{"formula": "TiGe", "sg": "F-43m", "xc": "DFT (PBE)", "volume [Å³ per atom]": 25.0}